Crystal  Symmetry  Case  Functional  Remark  Result
MnFe  P-3m1  (10-10) surface, 4.2 Å film  PBEsol  doubtful  net magnetic moment 0.39 μB/atom
LaZnSi  I41md  (110) surface, 6.0 Å film  r²SCAN+SOC  -  work function 3.38 eV
Ba4SbTe2Cl  #139  -  r²SCAN  -  formation energy -2.01 eV/atom
Ba2InO3F(100) slab  #129  6.2 Å thick  MACE-MPA-0 (machine-learned potential)  -  surface energy 0.74 J/m2
VCo3Ni2  #12  -  PBEsol  doubtful  density of states within about 0.4 eV of the Fermi level 1.266 states/eV per atom; spin polarisation near the Fermi level -34.94 %; largest spin moment on one atom 1.078 μB
Na2SiTeO6  R3  neutral Te vacancy, 40-atom cell  PBE0-1/3  -  calculated widest gap near the Fermi level 4.006 eV; calculated gap between filled and empty levels 4.006 eV; net spin moment of the cell 6 μB; largest spin moment on one atom 0.771 μB
Ti4Cu2O  #227  Co dopant on a Cu site, 1 in every 8 substituted  r²SCAN  -  lattice constant a 11.38 Å; mean distance from the doped site to its 12 nearest neighbours 2.683 Å; change in volume per atom -0.350 %
MgNd2Ni2(100) slab  #127  3.7 Å thick  PET-OMat-S (machine-learned potential)  -  surface energy 1.00 J/m2
Hf2WTiC4(11-20) slab  #160  4.7 Å thick  PET-OMat-S (machine-learned potential)  -  surface energy 3.20 J/m2
Cu2In3  #164  Cd dopant on an In site (11-fold site), 1 in every 18 substituted  r²SCAN  -  substitution energy -0.17 eV
ordered Cs0.5Rb0.5CaBi  #99  neutral Bi vacancy (site 1 of 2), 24-atom cell, μ_i = μ_i(pure element)  AM05  doubtful: it includes the strain energy of another functional's geometry  formation energy 3.18 eV
BaSr4Ca8(110) slab  #12  15.5 Å thick  HSE06  doubtful: it includes the strain energy of another functional's geometry  surface energy 0.48 J/m2